Computed values

RbMnCl2Br in No. 140, neutral rubidium vacancy defect, 40-atom host supercell, chemical potentials taken from the elemental phases by GGA-PBEsol => formation energy 4.05 eV
HfTa4Nb2C7 in No. 2, neutral niobium vacancy defect, 28-atom host supercell, chemical potentials taken from the elemental phases by PET-OMAD-S (machine-learned potential) => formation energy 4.85 eV
Nb5Pd2 in I4/mmm, neutral C interstitial, 35-atom cell, Nb-rich by HSE (remark: doubtful: it includes the strain energy of another functional's geometry) => formation energy -0.91 eV
Co9B2Si4 in No. 121, neutral silicon vacancy defect, 30-atom host supercell, chemical potentials taken from the elemental phases by HSE (remark: doubtful: it includes the strain energy of another functional's geometry) => formation energy 1.92 eV
GaSi3C3N in No. 6, neutral gallium vacancy defect, 32-atom host supercell, chemical potentials taken from the elemental phases by PET-OMat-S+D3(BJ) (machine-learned potential) => formation energy 5.53 eV
ordered Sn0.25Si0.75 in No. 6, neutral tin vacancy defect (site 1 of 3), supercell size: 24 atoms, chemical potential limit: Si-rich by SevenNet-l3i5 (machine-learned potential) => formation energy 0.77 eV
SrRh4P3 in No. 123, neutral strontium vacancy defect, 32-atom host supercell, chemical potentials taken from the elemental phases by vdW-DF2 (remark: doubtful: it includes the strain energy of another functional's geometry) => formation energy 2.47 eV
YAuGa6 in No. 123, neutral gold vacancy defect, 32-atom host supercell, chemical potentials taken from the elemental phases by HSE (remark: doubtful: it includes the strain energy of another functional's geometry) => formation energy 0.69 eV
SiO2 (silicon(IV) oxide) in No. 1, neutral silicon vacancy defect (site 3 of 3), supercell size: 48 atoms, chemical potential limit: O-rich by GGA-PBEsol (remark: doubtful: two programs disagree under PBEsol) => formation energy 3.30 eV
ScAuIn5 in No. 123, neutral indium vacancy defect (12-fold site), 28-atom host supercell, chemical potentials taken from the elemental phases by HSE (remark: doubtful: it includes the strain energy of another functional's geometry) => formation energy -0.01 eV
RhNiZn2 in No. 123, neutral zinc vacancy defect, 32-atom host supercell, chemical potentials taken from the elemental phases by GGA-PBEsol => formation energy 2.76 eV
Zr4MoIn3 in No. 123, neutral zirconium vacancy defect (12-fold site), 32-atom host supercell, chemical potentials taken from the elemental phases by r2SCAN+D3(BJ) => formation energy 1.16 eV
CaPd2SiP in No. 107, neutral silicon on the palladium site, 25-atom host supercell, chemical potentials taken from the elemental phases by GGA-PBEsol => formation energy 1.57 eV
Zr2Sn3S10 in No. 164, neutral tin vacancy defect (site 2 of 2), 45-atom host supercell, chemical potentials taken from the elemental phases by rVV10 => formation energy 2.86 eV
MoO3 (molybdic anhydride) in No. 1, neutral oxygen vacancy defect (site 9 of 12), supercell size: 32 atoms, chemical potential limit: Mo-rich by PET-OMAD-S (machine-learned potential) => formation energy 0.48 eV
MgPd6Ag5 in C2/m, neutral Ag vacancy (site 1 of 3), 36-atom cell, from the pure elements by rev-vdW-DF2 (remark: doubtful: it includes the strain energy of another functional's geometry) => formation energy 1.44 eV
Ta3W2 in No. 139, neutral tantalum on the tungsten site, supercell size: 25 atoms, chemical potential limit: W-rich by GGA-PBEsol => formation energy 0.44 eV
BeZnS2 in No. 122, neutral sulfur vacancy defect, 32-atom host supercell, chemical potentials taken from the elemental phases by DFT-LDA (remark: doubtful: it includes the strain energy of another functional's geometry) => formation energy 4.32 eV
Pb2FeTaO6 (lead ferrotantalate) in No. 38, neutral oxygen vacancy defect (next to 1 Fe and 1 Ta), 30-atom host supercell, chemical potentials taken from the elemental phases by vdW-DF (remark: not the ground state; doubtful: it includes the strain energy of another functional's geometry) => formation energy 3.67 eV
Li2ScMnSe4 in No. 10, neutral selenium vacancy defect (next to 3 Li, 2 Mn and 1 Sc), 32-atom host supercell, chemical potentials taken from the elemental phases by PET-OMat-S (machine-learned potential) => formation energy 1.09 eV
ScAuAl in No. 190, neutral aluminum vacancy defect, 36-atom host supercell, chemical potentials taken from the elemental phases by HSE (remark: doubtful: it includes the strain energy of another functional's geometry) => formation energy 2.12 eV
LaCuO3 in Imma, neutral O vacancy (5-fold site), 40-atom cell, from the pure elements by SOGGA (remark: doubtful: it includes the strain energy of another functional's geometry) => formation energy 1.32 eV
TlGeSbBr6 in P312, neutral Br interstitial, 27-atom cell, from the pure elements by HSE (remark: doubtful: it includes the strain energy of another functional's geometry) => formation energy 1.42 eV
NbWMo2Se8 in No. 44, neutral selenium vacancy defect (site 1 of 4), 24-atom host supercell, chemical potentials taken from the elemental phases by HSE (remark: doubtful: it includes the strain energy of another functional's geometry) => formation energy 2.47 eV